Simulation summary

Crystal, Case, Theory, Remark, Result
"O_i defect in amorphous In-Zn oxide, cation ratio In:Zn = 2:1", "at a site where it rests at charge 0 as a peroxide ion, with O bonded to In at 2.07 Å, In at 2.37 Å, and O bonded to Zn at 2.02 Å, In at 2.26 Å, In at 2.28 Å, Fermi level at the conduction band minimum, against ½O2", HISS, "a learned potential made the glass; not checked against measurements, and a related check on crystals missed; one site in one model", defect formation energy E^f[X^q] for q = 0 0.93 eV
an interstitial O2 molecule in amorphous In-Zn oxide (In:Zn = 5:1), "at a site beside a void where it rests at charge 0 as a triplet O2 molecule, with O bonded to no metal, and O bonded to In at 2.46 Å, Fermi level at the conduction band minimum, against O2 gas", HISS, "a learned potential made the glass; not checked against measurements, and a related check on crystals missed; without dispersion; one site in one model", defect formation energy E^f[X^q] for q = 0 0.88 eV; defect formation energy E^f[X^q] for q = -1 -0.25 eV; defect formation energy E^f[X^q] for q = -2 -0.61 eV
CH3C(CH2)(CH3)NH2 adsorbed on N/Ti-terminated TiN(100), -, rev-vdW-DF2, this method missed its lab check, "formation energy referenced to gas-phase CH4, NH3 and H2 2.18 eV"
RuCl2 adsorbed on Ru(0001), -, optB88-vdW//rev-vdW-DF2, the same calculation in rev-vdW-DF2 missed its lab check, formation energy referenced to solid Ru and gas-phase HCl and H2 -1.84 eV
Ir(EtCp) adsorbed on Al/Ir-terminated IrAl(110), -, rev-vdW-DF2, this method missed its lab check, formation energy referenced to solid Ir and gas-phase CH4 and H2 6.31 eV
Al(N(CH3)3) adsorbed on Al/Ni-terminated NiAl(110), -, rev-vdW-DF2, this method missed its lab check, "E_form using solid Al and CH4, NH3 and H2 gases as references 1.42 eV"
CH2CC adsorbed on the N-terminated (10-11) surface of ε-TaN, -, optB88-vdW//rev-vdW-DF2, the same calculation in rev-vdW-DF2 missed its lab check, "E_f (vs. CH4(g), H2(g)) 2.35 eV"
CH2OH adsorbed on Rh(111) precovered with 9.9 CO per nm², 1.01 nm² cell, RPBE//rev-vdW-DF2, the same calculation in rev-vdW-DF2 missed its lab check on clean surfaces, "formation energy referenced to gas-phase CH4, H2O and H2 2.62 eV; coverage-induced change in adsorption energy from the clean surface (positive if weaker) 0.87 eV"
IrI2 on the Si-terminated IrSi(011) surface (axes b < a < c), -, r²SCAN+rVV10//rev-vdW-DF2, the same calculation in rev-vdW-DF2 missed its lab check, formation energy referenced to solid Ir and gas-phase HI and H2 -2.54 eV
MoCp2 adsorbed on Mo/Si-terminated tetragonal MoSi2(110), -, optB88-vdW//rev-vdW-DF2, the same calculation in rev-vdW-DF2 missed its lab check, formation energy referenced to solid Mo and gas-phase CH4 and H2 9.79 eV
SiCH3* on Co(0001), -, rev-vdW-DF2, this method missed its lab check, "formation energy referenced to gas-phase CH4, SiH4 and H2 -0.94 eV"
one excess H2O in molecular or dissociated (2 OH) form in a-InGaZnO (In/Ga/Zn = 4/1/1), "at a site beside a void where it rests at charge 0 as two hydroxyls, with O bonded to In at 2.06 Å, In at 2.18 Å, and O bonded to Zn at 1.98 Å, In at 2.10 Å, Fermi level at the conduction band minimum, against water vapour", HSE06 (relaxed in HSE06), "a learned potential made the glass; not checked against measurements, and a related check on crystals missed; without dispersion; one site in one model; includes a lasting rearrangement of the glass", defect formation energy E^f[X^q] for q = 0 -1.89 eV